Calculated properties

At the B2GP-PLYP-D3(BJ)//ωB97X-D3(BJ) level, the gas-phase dissociative ionization e⁻ + IrCp(PF3) → IrCp⁺ + PF3 + 2 e⁻ (remark: not checked against measurements; a ground state's spin is unsure) shows a thermochemical threshold energy at 0 K of 9.37 eV.

At the ωB97M-V//ωB97X-D3(BJ) level, the gas-phase dissociative ionization e⁻ + PO(OMe) → PO⁺ + OCH3 + 2 e⁻ (remark: not checked against measurements) shows a thermochemical threshold energy at 0 K of 12.62 eV.